DFT results

Calculations on tetragonal AlRu3Ta2 in #123 with DFT-PBEsol yield an elastic constant C33 of 374.0 GPa, an elastic constant C44 of 106.0 GPa, a νH of 0.344, a longitudinal acoustic velocity (polycrystalline average) of 5.360 km/s, a vt (polycrystal) of 2.614 km/s and an elastic-constant Debye temperature TD of 356.6 K.
With DFT-r2SCAN, we obtain for triclinic Ti2Hf4CN5 in #1 a cell parameter a of 3.164 Å, a cell parameter along the b axis of 5.490 Å and a c-axis lattice parameter of 8.289 Å.
Calculations on tetragonal ordered Cs0.5Rb0.5NaS in #99 with DFT-r2SCAN yield a cell parameter a of 4.751 Å and a c-axis lattice parameter of 7.747 Å.
With HISS, we obtain for tetragonal NiIr3(110) surface in #123 (5.7 Å slab) a calculated energy gap of 0.00 eV.
Calculations on tetragonal Rh2WMg(110) surface in #123 (6.1 Å slab) with DFT-PBEsol yield a near-Fermi-level density of states (DOS, window half-width ≈ 0.2 eV) of 0.691 states/eV per atom.
Calculations on the (100) surface of Cd3Zn2S2Te3 in Imm2 (4.3 Å film) with r²SCAN+rVV10 (remark: doubtful: it includes the strain energy of another functional's geometry) yield a surface energy σ of 0.38 J/m2.
Calculations on a sheet of rhombohedral uranyl fluoride (UO2F2) in #166 (3L) with CHGNet 0.3.0+D3(BJ) (machine-learned potential) yield a cleavage energy Ecl of 0.13 J/m2.
With DFT-PBEsol, we obtain for a neutral Sr vacancy in SrGeSe3 in C2/m (30-atom cell, from the pure elements) an E_f of 5.40 eV.